| Compound | Case | Theory | Remark | (+1/-1) charge transition level above the a-ZrO2 VBM [eV] |
|---|---|---|---|---|
| oxygen-vacancy–nitrogen complex near the interface of an amorphous ZrO2 film on amorphous Al2O3 | 0.1 Å into the amorphous Al2O3 from interface 1 | TASK | one site in one model; includes a wider rearrangement of the stack; the same calculation in HSE06 missed its lab check | 1.45 |